First-principles data

ordered LiMg0.5Cd1.5ScTe4 (space group C2) by DFT-LDA (remark: doubtful: it includes the strain energy of another functional's geometry) -> energy of mixing from LiCd2ScTe4 and LiMg2ScTe4 in the I-42m structure 0.117 meV/atom